Relaxed structures from a DFT study of the reaction Ir(Cp)* → Ir* + (Cp)* on Ir(111) precovered with 3.9 N per nm²

They can include metastable forms and reference structures, such as a clean host or a free molecule. Learned potentials proposed many of the starting structures, and made any amorphous part.

A slab (Ir96N4), relaxed in rev-vdW-DF2 with the first 64 atoms held:
100
Lattice="10.9144 0 0 -5.4572 9.4522 0 0 0 30" pbc="T T F"
Ir 1.364 0.788 6
Ir 4.093 0.788 6
Ir 6.822 0.788 6
Ir 9.55 0.788 6
Ir 0 3.151 6
Ir 2.729 3.151 6
Ir 5.457 3.151 6
Ir 8.186 3.151 6
Ir -1.364 5.514 6
Ir 1.364 5.514 6
Ir 4.093 5.514 6
Ir 6.822 5.514 6
Ir -2.729 7.877 6
Ir 0 7.877 6
Ir 2.729 7.877 6
Ir 5.457 7.877 6
Ir 0 0 8.228
Ir 2.729 0 8.228
Ir 5.457 0 8.228
Ir 8.186 0 8.228
Ir -1.364 2.363 8.228
Ir 1.364 2.363 8.228
Ir 4.093 2.363 8.228
Ir 6.822 2.363 8.228
Ir -2.729 4.726 8.228
Ir 0 4.726 8.228
Ir 2.729 4.726 8.228
Ir 5.457 4.726 8.228
Ir -4.093 7.089 8.228
Ir -1.364 7.089 8.228
Ir 1.364 7.089 8.228
Ir 4.093 7.089 8.228
Ir 0 1.575 10.456
Ir 2.729 1.575 10.456
Ir 5.457 1.575 10.456
Ir 8.186 1.575 10.456
Ir -1.364 3.938 10.456
Ir 1.364 3.938 10.456
Ir 4.093 3.938 10.456
Ir 6.822 3.938 10.456
Ir -2.729 6.301 10.456
Ir 0 6.301 10.456
Ir 2.729 6.301 10.456
Ir 5.457 6.301 10.456
Ir -4.093 8.665 10.456
Ir -1.364 8.665 10.456
Ir 1.364 8.665 10.456
Ir 4.093 8.665 10.456
Ir 1.364 0.788 12.684
Ir 4.093 0.788 12.684
Ir 6.822 0.788 12.684
Ir 9.55 0.788 12.684
Ir 0 3.151 12.684
Ir 2.729 3.151 12.684
Ir 5.457 3.151 12.684
Ir 8.186 3.151 12.684
Ir -1.364 5.514 12.684
Ir 1.364 5.514 12.684
Ir 4.093 5.514 12.684
Ir 6.822 5.514 12.684
Ir -2.729 7.877 12.684
Ir 0 7.877 12.684
Ir 2.729 7.877 12.684
Ir 5.457 7.877 12.684
Ir 1.375 2.354 14.903
Ir 4.109 2.356 14.916
Ir 6.816 2.367 14.89
Ir 9.547 2.354 14.871
Ir -2.726 4.729 14.909
Ir 0.001 4.732 14.912
Ir 2.743 4.724 14.895
Ir 5.458 4.722 14.853
Ir -4.075 7.085 14.924
Ir -1.36 7.096 14.857
Ir 1.362 7.093 14.882
Ir 4.096 7.076 14.899
Ir -2.724 9.449 14.865
Ir -0.012 9.439 14.911
Ir 2.728 9.449 14.886
Ir -5.444 9.451 14.895
Ir -0.047 1.588 17.064
Ir -1.357 3.864 17.068
Ir 1.388 3.93 17.087
Ir 6.876 3.939 17.15
Ir -2.702 6.247 17.143
Ir 2.695 6.33 17.067
Ir 5.46 6.352 17.149
Ir 4.144 8.63 17.082
Ir 5.496 1.536 17.172
Ir 2.732 1.633 17.154
Ir 8.217 1.578 17.198
Ir 4.058 3.908 17.153
Ir 0.08 6.258 17.156
Ir -4.155 8.672 17.165
Ir -1.352 8.656 17.219
Ir 1.418 8.658 17.191
N 5.469 4.726 18.237
N 2.634 0.059 18.29
N -1.333 6.96 18.293
N 6.864 0.777 18.374
